Crystal & Symmetry & Functional & Result \\
\hline
Ba$_3$Sb$_2$P$_4$ & C2/c, no. 15 & HSE06 & calculated band gap 0.65 eV \\
Ta$_2$IrCo$_3$Ni$_2$ & Cmmm, no. 65 & PBEsol & volume 12.3 Å³/atom \\